First-principles data

rhombohedral GeTe, Sb replacing Ge, Sb doping level: 25% by revPBE -> calculated gap between filled and empty levels 0.000 eV
silver subfluoride (Ag2F) (P-3m1), (11-20) surface plane, film 5.9 angstroms in thickness by PET-MAD-S 1.6 (machine-learned potential) -> surface energy 0.78 J/m2